Relaxed structures from a DFT study of an O vacancy near the interface of monoclinic HfO2(001) on amorphous SiO2

They can include metastable forms and reference structures, such as a clean host or a free molecule. Learned potentials proposed many of the starting structures, and made any amorphous part.

A reaction's end (H3Hf50NO177Si39), relaxed in r2SCAN:
270
Lattice="11.4649 0 0 0.1224 11.5557 0 0 0 26.6217" pbc="T T T"
O 0.539 4.093 0.049
O 10.488 1.855 0.104
O 2.874 8.652 0.074
O 7.94 8.862 0.128
O 3.444 11.328 0.089
O 1.168 6.743 0.196
O 6.133 4.173 0.297
O 2.773 2.302 0.511
O 0.585 9.319 0.493
O 7.449 0.273 0.621
O 9.654 5.302 0.553
Hf 5.676 11.421 0.682
O 5.459 7.029 0.761
Hf 3.546 6.795 0.943
Hf 9.997 9.031 0.979
Hf 0.776 2.246 1.221
Hf 7.745 4.51 1.232
Hf 9.121 0.803 1.402
Hf 4.714 3.203 1.378
Hf 2.399 10.106 1.541
Hf 0.135 5.597 1.583
O 3.601 4.912 1.747
Hf 6.824 8.006 1.686
O 1.183 0.323 1.775
O 8.302 2.707 1.805
O 5.852 9.747 1.892
O 10.637 7.373 2.01
O 5.468 1.462 2.359
O 10.127 10.705 2.405
O 0.912 3.786 2.542
O 7.748 6.18 2.463
O 3.287 8.371 2.561
O 10.812 1.762 2.744
O 8.616 8.683 2.737
O 6.292 4.04 2.819
O 1.676 6.29 2.823
O 3.848 10.981 2.778
O 3.543 2.869 3.234
O 10.336 5.135 3.244
O 8.14 0.575 3.288
O 1.239 9.746 3.27
O 5.889 7.599 3.503
Hf 0.21 0.016 3.656
Hf 7.141 2.313 3.683
Hf 2.619 4.635 3.697
Hf 9.498 6.984 3.718
Hf 4.832 9.368 3.746
Hf 3.971 1.067 4.027
Hf 1.769 7.947 4.13
Hf 8.669 10.32 4.104
Hf 10.86 3.368 4.157
Hf 6.319 5.704 4.173
O 1.933 0.803 4.407
O 8.854 3.054 4.508
O 4.321 5.413 4.471
O 6.655 10.047 4.46
O 11.227 7.568 4.58
O 5.865 1.33 5.033
O 1.309 3.65 5.1
O 8.222 5.943 5.12
O 10.551 10.563 5.06
O 3.645 8.262 5.159
O 11.146 1.48 5.347
O 6.599 3.797 5.384
O 2.061 6.093 5.418
O 8.953 8.401 5.394
O 4.37 10.737 5.352
O 3.594 2.049 5.911
O 1.362 8.983 5.929
O 8.282 11.312 5.941
O 10.498 4.397 5.969
O 5.959 6.604 6.061
Hf 1.59 1.746 6.287
Hf 8.479 4.068 6.349
Hf 6.28 10.971 6.299
Hf 3.927 6.373 6.377
Hf 10.853 8.633 6.359
Hf 9.908 0.424 6.726
Hf 5.318 2.76 6.713
Hf 3.106 9.663 6.748
Hf 0.774 5.08 6.787
Hf 7.701 7.361 6.798
O 2.126 11.449 7.039
O 8.976 2.247 7.141
O 4.354 4.54 7.125
O 6.716 9.139 7.109
O 11.326 6.878 7.26
O 6.214 1.058 7.658
O 1.647 3.367 7.707
O 10.885 10.282 7.673
O 8.577 5.666 7.773
O 4.005 7.967 7.772
O 4.778 10.53 7.937
O 0.1 1.298 7.962
O 7.018 3.638 7.991
O 2.44 5.934 8.043
O 9.353 8.203 8.073
O 4.289 2.447 8.545
O 2.007 9.309 8.525
O 8.837 0.09 8.551
O 11.156 4.73 8.631
O 6.671 7.055 8.694
Hf 7.911 1.884 8.909
Hf 1.089 11.119 8.886
Hf 3.322 4.224 8.969
Hf 5.663 8.822 8.953
Hf 10.243 6.535 9.097
Hf 4.705 0.606 9.28
Hf 0.159 2.912 9.367
Hf 7.112 5.222 9.425
Hf 9.384 9.838 9.4
Hf 2.493 7.558 9.469
O 2.7 0.288 9.646
O 7.39 9.551 9.743
O 5.103 4.92 9.83
O 9.636 2.431 9.892
O 0.523 7.122 9.981
O 6.592 0.846 10.253
O 2.018 3.197 10.294
O 11.273 10.153 10.265
O 8.974 5.399 10.396
O 4.427 7.748 10.399
O 7.334 3.311 10.533
O 5.118 10.233 10.529
O 0.47 1.038 10.56
O 2.835 5.608 10.625
O 9.711 7.955 10.8
O 4.313 1.613 11.067
O 2.112 8.822 11.133
O 8.97 10.924 11.195
O 11.239 3.88 11.254
Hf 2.33 1.21 11.53
O 6.732 6.124 11.524
Hf 9.201 3.657 11.593
Hf 4.727 5.918 11.614
Hf 7.04 10.464 11.623
Hf 10.626 0.08 11.812
Hf 6.124 2.203 11.791
Hf 0.15 8.273 11.784
Hf 3.854 9.443 11.939
Hf 1.538 4.593 12.013
O 2.968 11.115 12.306
O 5.015 3.876 12.434
Hf 8.414 7.052 12.413
O 7.471 8.758 12.398
O 1.486 6.824 12.571
O 9.622 1.693 12.797
O 2.525 2.885 12.835
O 11.045 9.934 12.839
O 7.201 0.68 12.875
O 4.017 7.647 13.01
O 7.594 3.096 13.059
O 9.36 4.979 13.085
O 5.415 10.54 13.094
O 0.586 0.51 13.225
O 3.3 5.31 13.244
O 10.525 7.104 13.22
Si 3.983 3.179 13.517
O 4.806 1.667 13.572
Si 8.227 1.722 13.646
Si 2.738 6.797 13.602
O 0.466 4.761 13.663
Si 10.596 5.598 13.965
O 1.634 9.459 14.126
Si 4.974 0.114 14.219
Si 0.553 10.802 14.297
O 8.121 6.948 14.387
O 3.758 11.247 14.949
O 3.886 3.536 15.044
O 2.352 7.164 15.124
O 8.185 1.627 15.265
O 6.068 0.228 15.392
H 0.265 3.177 15.414
Si 1.702 8.6 15.534
O 9.101 9.116 15.51
O 10.39 5.393 15.556
O 1.335 11.527 15.657
Si 8.322 7.705 15.79
Si 10.545 9.785 15.863
O 0.178 8.541 16.058
Si 6.859 1.352 16.229
H 0.243 1.78 16.243
H 10.385 2.723 16.199
Si 2.769 11.037 16.196
N 11.396 2.744 16.268
O 6.001 2.723 16.399
O 6.859 7.921 16.423
Si 4.605 3.558 16.478
O 2.657 9.44 16.541
O 4.821 5.121 16.79
O 9.109 6.942 17.015
Si 10.294 5.844 17.115
O 10.382 10.499 17.317
O 3.234 0.276 17.461
O 3.529 2.922 17.48
O 0.239 6.48 17.58
O 4.629 7.662 17.635
O 7.186 0.77 17.694
Si 6.112 8.323 17.779
Si 4.263 6.111 17.947
O 6.253 9.922 17.869
O 2.694 5.926 18.177
Si 3.062 1.634 18.321
O 9.98 4.737 18.299
Si 7.069 11.047 18.696
O 1.528 1.73 18.761
Si 1.266 6.304 18.805
Si 10.153 10.586 18.908
O 6.691 7.728 19.191
O 8.547 10.603 19.204
O 5.066 5.649 19.27
O 10.764 0.362 19.441
O 4.071 1.594 19.564
Si 10.724 4.374 19.728
O 1.413 7.666 19.652
O 10.844 9.343 19.703
O 0.69 5.138 19.763
Si 0.387 1.468 19.871
O 6.088 11.339 19.95
O 10.993 2.816 20.028
Si 6.201 6.464 20.071
O 7.454 5.509 20.364
Si 0.766 8.909 20.428
O 1.858 10.12 20.426
Si 4.877 0.743 20.66
O 9.844 4.862 21.007
O 1.185 0.983 21.227
O 5.825 1.747 21.486
O 5.5 6.854 21.495
O 3.832 11.541 21.535
Si 8.368 5.024 21.603
Si 2.225 11.227 21.57
O 5.228 4.222 21.972
O 0.496 8.527 21.993
O 7.751 3.604 22.162
Si 6.243 3.019 22.36
Si 5.044 5.723 22.561
O 8.323 6.18 22.767
O 1.752 10.581 23.007
O 3.547 5.853 23.096
Si 0.744 9.332 23.376
O 6.043 2.485 23.889
O 5.994 5.827 23.871
Si 7.385 6.593 24.038
O 10.79 9.831 23.954
O 10.114 0.714 24.333
O 1.691 4.726 24.349
O 7.11 8.159 24.29
O 11.249 2.99 24.412
Si 3.211 5.195 24.547
O 8.283 10.407 24.501
O 3.518 1.432 24.582
O 1.321 8.386 24.564
O 10.678 5.495 24.766
Si 9.809 10.773 24.803
Si 4.793 2.438 24.888
O 4.114 3.893 24.921
Si 0.326 4.371 25.061
Si 11.087 1.62 25.204
Si 7.273 9.42 25.307
O 8.113 6.016 25.38
O 1.117 1.065 25.672
O 3.456 6.233 25.704
O 5.941 10.209 25.722
Si 9.673 6.213 25.8
Si 2.752 1.096 25.973
O 10.123 7.727 26.011
Si 1.376 8.222 26.168
O 5.206 1.839 26.362
O 9.972 10.779 26.425

A reaction's end (H3Hf50NO177Si39), relaxed in r2SCAN:
270
Lattice="11.4649 0 0 0.1224 11.5557 0 0 0 26.6217" pbc="T T T"
O 10.515 1.829 0.128
O 0.522 4.083 0.084
O 2.899 8.648 0.105
O 7.951 8.812 0.103
O 3.466 11.331 0.09
O 1.189 6.737 0.237
O 6.205 4.172 0.32
O 2.803 2.308 0.516
O 9.647 5.334 0.507
O 0.609 9.32 0.525
O 7.48 0.252 0.637
Hf 5.708 11.406 0.684
O 5.472 7.023 0.771
Hf 3.562 6.792 0.988
Hf 10.013 9.027 0.986
Hf 0.805 2.248 1.24
Hf 7.802 4.503 1.269
Hf 9.148 0.794 1.421
Hf 4.764 3.204 1.393
Hf 0.147 5.595 1.601
Hf 2.432 10.113 1.558
Hf 6.843 7.996 1.687
O 1.215 0.327 1.782
O 8.344 2.697 1.83
O 3.648 4.909 1.772
O 5.882 9.741 1.899
O 10.65 7.368 2.014
O 5.503 1.464 2.375
O 10.159 10.703 2.415
O 7.773 6.185 2.482
O 0.939 3.791 2.562
O 3.316 8.374 2.584
O 8.635 8.69 2.733
O 10.844 1.764 2.758
O 6.325 4.037 2.843
O 1.707 6.288 2.833
O 3.885 10.987 2.784
O 3.572 2.871 3.235
O 10.337 5.131 3.236
O 8.168 0.576 3.3
O 1.275 9.757 3.283
O 5.911 7.601 3.509
Hf 0.247 0.024 3.668
Hf 7.178 2.316 3.705
Hf 2.656 4.637 3.712
Hf 9.521 6.997 3.727
Hf 4.869 9.377 3.76
Hf 4.008 1.077 4.035
Hf 1.804 7.955 4.144
Hf 8.7 10.323 4.113
Hf 10.89 3.375 4.171
Hf 6.349 5.712 4.191
O 1.97 0.816 4.417
O 8.886 3.062 4.527
O 4.353 5.414 4.497
O 6.687 10.053 4.475
O 11.257 7.581 4.579
O 5.899 1.344 5.049
O 1.342 3.668 5.112
O 8.254 5.96 5.133
O 10.582 10.58 5.061
O 3.682 8.28 5.173
O 11.184 1.5 5.348
O 6.636 3.816 5.406
O 2.098 6.114 5.434
O 8.983 8.42 5.388
O 4.408 10.758 5.357
O 3.63 2.088 5.909
O 1.398 9.009 5.929
O 8.315 11.338 5.938
O 10.534 4.422 5.972
O 5.992 6.634 6.067
Hf 1.627 1.777 6.295
Hf 6.315 10.999 6.309
Hf 8.515 4.095 6.366
Hf 3.962 6.4 6.396
Hf 10.887 8.659 6.357
Hf 9.939 0.454 6.723
Hf 5.35 2.787 6.728
Hf 0.807 5.105 6.801
Hf 7.735 7.384 6.806
Hf 3.143 9.691 6.754
O 6.767 9.171 7.128
O 2.179 11.486 7.051
O 9.015 2.279 7.153
O 4.414 4.58 7.161
O 11.356 6.901 7.253
O 6.253 1.092 7.672
O 1.69 3.398 7.719
O 10.921 10.319 7.66
O 8.613 5.698 7.785
O 4.047 8.002 7.782
O 0.139 1.335 7.949
O 4.824 10.564 7.943
O 7.058 3.671 8.015
O 2.487 5.965 8.062
O 9.391 8.239 8.053
O 8.858 0.12 8.533
O 4.311 2.475 8.544
O 2.04 9.34 8.512
O 11.191 4.758 8.64
O 6.699 7.077 8.699
Hf 7.959 1.92 8.925
Hf 1.13 11.159 8.886
Hf 3.374 4.261 8.992
Hf 5.71 8.856 8.962
Hf 10.275 6.57 9.095
Hf 4.759 0.647 9.297
Hf 0.202 2.94 9.375
Hf 9.424 9.876 9.377
Hf 7.142 5.254 9.451
Hf 2.533 7.61 9.475
O 2.763 0.285 9.677
O 7.443 9.553 9.78
O 9.681 2.479 9.9
O 5.14 4.934 9.903
O 0.569 7.165 9.942
O 11.298 10.168 10.223
O 6.641 0.891 10.272
O 2.066 3.229 10.3
O 9.006 5.423 10.409
O 4.471 7.789 10.406
O 0.505 1.035 10.512
O 7.378 3.349 10.55
O 5.195 10.292 10.522
O 2.878 5.662 10.657
O 9.727 7.973 10.758
O 4.376 1.712 11.064
O 2.151 8.939 11.109
O 9.023 11.033 11.148
O 11.306 3.918 11.274
Hf 2.367 1.292 11.505
Hf 9.27 3.704 11.602
O 6.757 6.199 11.559
Hf 7.124 10.523 11.626
Hf 4.748 5.991 11.667
Hf 0.136 8.354 11.722
Hf 10.679 0.07 11.848
Hf 6.174 2.272 11.807
Hf 3.89 9.555 11.9
Hf 1.605 4.663 12.04
O 3.144 11.258 12.384
Hf 8.431 7.093 12.473
O 7.641 8.862 12.482
O 5.055 3.914 12.56
O 1.486 6.982 12.564
O 11.107 9.961 12.748
O 2.589 2.979 12.833
O 7.252 0.763 12.89
O 9.699 1.715 12.865
O 0.845 0.855 13.033
O 4.045 7.812 13.009
O 7.666 3.166 13.054
O 9.433 5.011 13.108
O 5.542 10.554 13.092
O 10.496 7.178 13.234
O 3.316 5.508 13.3
O 4.768 1.617 13.636
Si 4.025 3.133 13.579
Si 2.735 7.005 13.594
Si 8.286 1.8 13.668
O 0.547 4.882 13.668
Si 10.659 5.676 13.96
O 1.675 10.05 14.245
Si 5.065 0.069 14.252
Si 0.923 0.024 14.415
O 8.003 6.877 14.433
H 8.284 10.088 14.826
H 11.05 0.008 14.981
O 2.289 7.599 15.037
O 3.858 3.546 15.088
N 9.193 10.451 15.081
O 4.083 10.9 15.161
O 8.207 1.817 15.304
O 6.187 0.351 15.368
H 9.104 11.407 15.386
Si 1.55 8.988 15.471
O 1.848 0.689 15.593
O 10.513 5.48 15.558
O 11.456 8.768 15.742
Si 8.03 7.109 16.017
Si 10.051 9.464 16.182
Si 6.875 1.498 16.251
Si 2.999 11.197 16.31
O 5.967 2.836 16.477
Si 4.547 3.657 16.532
O 6.573 7.577 16.504
O 9.073 8.245 16.497
O 2.292 9.775 16.698
O 4.638 5.245 16.805
O 8.508 5.882 17.002
Si 10.093 5.54 17.118
O 10.405 10.336 17.501
O 3.508 0.359 17.601
O 3.506 3.014 17.579
O 7.185 0.816 17.684
O 4.381 7.817 17.678
O 11.169 6.593 17.774
Si 5.943 8.299 17.792
O 6.347 9.865 17.756
O 2.366 6.096 17.933
Si 3.972 6.249 17.905
O 10.197 4.256 18.142
Si 3.101 1.706 18.42
Si 7.031 11.059 18.633
Si 0.992 6.386 18.746
O 1.524 1.67 18.75
Si 10.095 10.592 19.059
O 6.468 7.724 19.227
O 4.684 5.771 19.286
O 8.48 10.672 19.263
O 10.749 0.386 19.482
O 1.236 7.704 19.62
O 3.999 1.733 19.747
Si 10.748 4.247 19.696
O 0.637 5.141 19.718
O 5.95 11.34 19.802
Si 0.437 1.415 19.935
Si 5.953 6.429 20.048
O 10.719 9.41 19.98
O 11.119 2.784 20.23
O 7.191 5.412 20.24
Si 0.697 8.904 20.523
O 1.839 10.065 20.472
Si 4.859 0.735 20.675
O 9.673 4.856 20.745
O 1.25 0.921 21.261
Si 8.228 5.015 21.425
O 5.883 1.648 21.515
O 5.383 6.793 21.524
O 3.867 11.459 21.543
Si 2.264 11.154 21.61
O 5.175 4.139 22.004
O 7.718 3.595 22.078
O 0.542 8.449 22.075
Si 6.242 2.966 22.357
Si 5.008 5.647 22.599
O 8.237 6.206 22.556
O 1.801 10.528 23.052
O 3.531 5.788 23.167
Si 0.781 9.292 23.434
O 6.026 5.786 23.849
O 6.09 2.454 23.897
Si 7.407 6.597 23.916
O 10.828 9.818 23.98
O 7.105 8.154 24.227
O 10.132 0.695 24.346
O 11.189 2.998 24.446
O 1.758 4.559 24.423
O 8.311 10.375 24.496
O 3.563 1.438 24.598
Si 3.239 5.134 24.624
O 1.353 8.352 24.613
O 10.798 5.546 24.763
Si 9.83 10.753 24.816
Si 4.854 2.419 24.917
O 4.212 3.888 25.001
Si 0.345 4.345 25.091
Si 11.094 1.61 25.221
O 8.222 6.03 25.196
Si 7.287 9.386 25.285
O 1.144 1.087 25.659
Si 9.725 6.241 25.749
O 5.969 10.194 25.719
O 3.445 6.204 25.755
Si 2.775 1.104 25.98
O 10.171 7.751 26.003
Si 1.398 8.214 26.216
O 5.263 1.823 26.386
O 9.986 10.765 26.436

A reaction's end (H3Hf50NO177Si39), relaxed in HSE06:
270
Lattice="11.4649 0 0 0.1224 11.5557 0 0 0 26.6217" pbc="T T T"
O 10.514 1.843 0.126
O 0.54 4.087 0.065
O 2.887 8.648 0.097
O 7.957 8.837 0.113
O 3.466 11.332 0.096
O 1.191 6.738 0.231
O 6.183 4.157 0.312
O 2.8 2.304 0.521
O 9.645 5.311 0.523
O 0.601 9.313 0.517
O 7.473 0.269 0.632
Hf 5.708 11.414 0.676
O 5.466 7.024 0.779
Hf 3.555 6.791 0.971
Hf 10.015 9.019 0.989
Hf 0.804 2.238 1.234
Hf 7.778 4.494 1.258
Hf 9.143 0.791 1.421
Hf 4.747 3.202 1.388
Hf 0.141 5.591 1.594
Hf 2.42 10.107 1.557
Hf 6.837 8.002 1.685
O 1.209 0.319 1.789
O 8.332 2.692 1.825
O 3.632 4.905 1.765
O 5.869 9.744 1.892
O 10.648 7.362 2.022
O 5.487 1.458 2.359
O 10.149 10.694 2.425
O 7.761 6.177 2.471
O 0.926 3.784 2.55
O 3.301 8.368 2.575
O 8.634 8.675 2.737
O 10.844 1.75 2.755
O 6.322 4.029 2.827
O 1.696 6.279 2.826
O 3.869 10.971 2.789
O 3.569 2.864 3.235
O 10.341 5.121 3.235
O 8.165 0.563 3.298
O 1.266 9.745 3.284
O 5.91 7.598 3.501
Hf 0.235 0.007 3.67
Hf 7.168 2.301 3.687
Hf 2.643 4.627 3.699
Hf 9.515 6.976 3.726
Hf 4.854 9.361 3.749
Hf 3.99 1.062 4.031
Hf 1.782 7.938 4.14
Hf 8.694 10.308 4.118
Hf 10.882 3.359 4.164
Hf 6.339 5.702 4.177
O 1.956 0.805 4.413
O 8.878 3.045 4.513
O 4.342 5.416 4.471
O 6.679 10.041 4.464
O 11.244 7.561 4.592
O 5.883 1.329 5.03
O 1.327 3.647 5.101
O 8.239 5.943 5.123
O 10.575 10.56 5.078
O 3.659 8.265 5.16
O 11.175 1.473 5.359
O 6.629 3.794 5.376
O 2.088 6.087 5.413
O 8.982 8.397 5.401
O 4.399 10.728 5.355
O 3.619 2.039 5.91
O 1.385 8.965 5.942
O 8.309 11.304 5.944
O 10.52 4.401 5.957
O 5.982 6.609 6.054
Hf 1.618 1.742 6.293
Hf 8.506 4.064 6.342
Hf 6.309 10.967 6.292
Hf 3.952 6.382 6.368
Hf 10.877 8.629 6.375
Hf 9.934 0.415 6.742
Hf 5.344 2.769 6.701
Hf 0.794 5.08 6.785
Hf 7.721 7.366 6.806
Hf 3.124 9.667 6.752
O 2.126 11.436 7.034
O 9.005 2.236 7.133
O 4.372 4.543 7.105
O 6.744 9.144 7.118
O 11.351 6.877 7.273
O 6.236 1.059 7.643
O 1.665 3.368 7.695
O 10.915 10.276 7.697
O 8.597 5.67 7.766
O 4.021 7.973 7.765
O 4.813 10.527 7.934
O 0.126 1.286 7.981
O 7.054 3.634 7.969
O 2.468 5.935 8.033
O 9.38 8.203 8.093
O 4.332 2.463 8.527
O 2.041 9.317 8.544
O 8.863 0.079 8.562
O 11.175 4.722 8.61
O 6.696 7.065 8.68
Hf 7.943 1.885 8.9
Hf 3.358 4.233 8.946
Hf 1.108 11.113 8.903
Hf 5.682 8.821 8.951
Hf 10.259 6.518 9.106
Hf 4.764 0.616 9.245
Hf 0.162 2.913 9.364
Hf 7.161 5.224 9.409
Hf 9.408 9.837 9.44
Hf 2.506 7.55 9.466
O 2.739 0.337 9.579
O 5.136 4.948 9.795
O 7.402 9.549 9.774
O 9.657 2.439 9.866
O 0.545 7.071 10.01
O 6.631 0.86 10.233
O 2.039 3.215 10.257
O 11.3 10.152 10.296
O 8.999 5.397 10.383
O 4.432 7.775 10.371
O 7.37 3.337 10.504
O 5.118 10.246 10.549
O 0.51 1.038 10.619
O 2.87 5.617 10.617
O 9.739 7.943 10.822
O 4.371 1.629 11.013
O 2.11 8.775 11.148
O 11.26 3.872 11.232
O 9.002 10.901 11.245
Hf 2.436 1.285 11.423
O 6.765 6.183 11.485
Hf 9.209 3.587 11.619
Hf 4.77 5.951 11.563
Hf 7.037 10.472 11.625
Hf 6.17 2.248 11.788
Hf 0.17 8.211 11.808
Hf 10.686 0.042 11.882
Hf 3.814 9.494 11.945
Hf 1.532 4.601 11.981
O 2.822 11.138 12.243
O 5.081 3.951 12.395
Hf 8.421 7.051 12.43
O 7.533 8.812 12.482
O 1.524 6.781 12.63
O 9.624 1.686 12.711
O 7.102 0.671 12.825
O 2.564 2.93 12.769
O 4.049 7.629 12.945
O 11.042 9.823 12.895
O 7.672 2.983 13.01
O 9.353 4.963 13.071
O 5.297 10.596 13.14
O 3.36 5.266 13.243
O 10.533 7.05 13.248
O 0.353 0.401 13.497
O 4.841 1.807 13.51
Si 3.986 3.346 13.48
O 0.474 4.708 13.633
Si 2.819 6.766 13.6
Si 8.264 1.543 13.684
H 9.291 10.581 13.907
Si 10.607 5.527 13.951
O 1.696 9.36 14.145
Si 4.924 0.275 14.18
O 8.027 6.859 14.383
Si 0.517 10.594 14.401
N 8.918 11.357 14.457
O 3.517 0.121 14.902
H 8.058 11.002 14.876
O 3.847 3.549 15.039
O 2.582 7.142 15.144
H 9.567 11.521 15.221
O 7.989 1.942 15.29
O 6.022 0.325 15.371
O 10.449 5.304 15.549
Si 2.011 8.601 15.577
O 9.443 8.562 15.749
O 1.272 11.31 15.79
Si 8.286 7.417 15.86
Si 10.771 9.441 16.072
Si 2.814 11.13 16.165
Si 6.755 1.488 16.25
O 3.085 9.527 16.349
O 6.903 7.988 16.445
O 0.624 8.49 16.386
Si 4.434 3.597 16.52
O 5.805 2.746 16.589
O 4.66 5.154 16.828
O 8.75 6.372 17.034
Si 10.145 5.568 17.118
O 10.375 10.285 17.407
O 3.184 0.335 17.489
O 3.297 2.996 17.484
O 7.163 0.782 17.647
O 4.586 7.687 17.575
O 11.354 6.452 17.723
Si 6.063 8.343 17.76
Si 4.1 6.185 17.935
O 6.188 9.942 17.857
O 2.502 6.079 18.068
O 10.04 4.332 18.196
Si 2.935 1.683 18.336
Si 7.005 11.084 18.657
O 1.389 1.731 18.759
Si 1.078 6.279 18.797
Si 10.074 10.519 18.972
O 6.591 7.731 19.179
O 8.464 10.609 19.189
O 4.833 5.751 19.306
O 10.687 0.316 19.433
O 3.936 1.666 19.587
Si 10.689 4.226 19.711
O 0.652 5 19.696
O 1.209 7.579 19.721
Si 0.317 1.386 19.916
O 10.707 9.326 19.872
O 6.011 11.424 19.879
Si 6.064 6.479 20.053
O 10.941 2.722 20.204
O 7.293 5.472 20.284
Si 0.651 8.843 20.514
O 1.791 10.007 20.45
Si 4.787 0.777 20.623
O 9.728 4.87 20.845
O 1.147 0.871 21.222
O 5.714 1.766 21.482
Si 8.268 5.018 21.488
O 5.447 6.878 21.507
O 3.79 11.483 21.47
Si 2.2 11.13 21.56
O 5.189 4.246 21.995
O 7.698 3.594 22.077
O 0.445 8.462 22.078
Si 6.194 3.024 22.339
Si 5.021 5.747 22.583
O 8.268 6.184 22.64
O 1.772 10.512 23.015
O 3.536 5.871 23.139
Si 0.746 9.295 23.427
O 6.049 2.482 23.869
O 6.002 5.866 23.862
Si 7.41 6.615 23.962
O 10.816 9.834 24.008
O 7.152 8.179 24.241
O 10.138 0.712 24.358
O 11.239 2.992 24.433
O 1.729 4.658 24.377
O 8.306 10.416 24.512
O 3.536 1.441 24.591
Si 3.228 5.181 24.579
O 1.335 8.36 24.604
O 10.745 5.515 24.767
Si 9.825 10.779 24.833
Si 4.817 2.437 24.891
O 4.161 3.899 24.936
Si 0.348 4.36 25.078
Si 11.106 1.623 25.226
O 8.18 6.032 25.265
Si 7.298 9.412 25.296
O 1.143 1.087 25.688
O 3.452 6.212 25.74
O 5.969 10.197 25.719
Si 9.703 6.221 25.772
Si 2.781 1.103 25.987
O 10.159 7.724 26.025
Si 1.39 8.212 26.204
O 5.228 1.835 26.36
O 9.981 10.777 26.451
